Computed values

crystal  space group  method  remark  result
GeIn2S2Te2  R3m  vdW-DF3-opt2  -  density of states within about 0.2 eV of the Fermi energy 0.290 states/eV per atom
BaTeF6  C2/m  DFT (r2SCAN)  -  shear modulus (VRH average) 9.94 GPa; Hill-averaged Young's modulus 22.22 GPa; Voigt-Reuss-Hill Poisson ratio ν_VRH 0.117; polycrystalline longitudinal elastic wave velocity vl 2.722 km s⁻¹; aggregate shear-wave velocity VS 1.792 km s⁻¹
antiperovskite HgMn3N  Pm-3m  DFT (r2SCAN)  not the ground state  density of states within about 0.2 eV of the Fermi energy 0.417 states/eV per atom; near-EF spin polarization -26.41 %; highest spin magnetic moment among all atomic sites 3.418 Bohr magnetons
AlGa2Cu3  P4/mmm  MACE-MPA-0 (machine-learned potential)  without LO-TO splitting  top zone-centre optical mode 288 cm⁻¹
Pb2SnZnSe4  Pm  DFT-PBEsol  -  lowest Γ-point phonon frequency excluding acoustic modes (imaginary reported as negative) 16.13 cm⁻¹
Ba2Ga4Se3STe4  Pm  DFT (r2SCAN)  -  density ρ 4.836 g/cm³; average nearest-neighbor distance 2.601 Å; unit-cell parameter a 6.554 Å; lattice parameter b 11.74 Å; unit cell dimension c 6.765 Å; conventional-cell β 118.4 °
Cs5HBrF3  Cm  DFT (r2SCAN)  -  highest zone-center phonon frequency of the computed cell 611.8 cm⁻¹; enthalpy of mixing ΔH_mix from the C2/m end members Cs5HF4 and Cs5HBr4 33.52 meV atom⁻¹
In4AlAs4Sb  R3m  evGW0@r2SCAN  doubtful: the result may have an error that comes from the set-up or the analysis  calculated band-gap energy 0.52 eV